| Formula | Symmetry | Functional | Remark | Result |
|---|---|---|---|---|
| In3P2As | Imm2 | DFT-PBEsol | doubtful: the gap is so narrow that the bands may be inverted | mean electron mass 0.02 electron masses |
| AlIn5Sb4As2 | P3m1 | DFT-PBEsol | without LO-TO splitting | top optical phonon 289 cm⁻¹ |